Formula	Space group	Case	Theory	Result
Ti₂Al₃	#139	(1 0 0)-oriented surface, thickness t = 4.2 Å	DFT (r2SCAN)	surface energy 1.7 J/m²
In₆N₂P₃Sb	#6	neutral indium antisite on the phosphorus site (InP) (site 1 of 3), supercell of 24 atoms	TM	density of states within about 0.4 eV of the Fermi level 0.254 states/eV per atom